Computed values

Task: estimate the DD-PBE0 on HSE06 geometries result for a defect pair of an aluminum atom occupying a gallium lattice site and interstitial fluorine (Al_Ga–Fᵢ) in indium gallium zinc oxide (InGaZnO₄) in P2/m, #10 (Ga and Zn ordered in rows, charge +2, spin 3/2, about C1 symmetry, nucleus: In with 6 O at 2.13 to 2.27 Å, 3.31 Å from the atom with the most spin).
Answer: N↑ − N↓ in the atom's Voronoi cell -0.002 electrons